First-principles data

Within r2SCAN-D4//ωB97X-D3(BJ), F⁻ production by DEA to gas-phase TiH2F with TiH2 as the neutral fragment (remark: not checked against measurements) is found to have a thermochemical threshold at 0 K of 3.09 eV.
Within B2GP-PLYP-D3(BJ)//ωB97X-D3(BJ), the gas-phase dissociative electron attachment e⁻ + SiMeEt → SiMe + C2H5⁻ (remark: not checked against measurements) is found to have a thermochemical threshold at 0 K of 3.25 eV.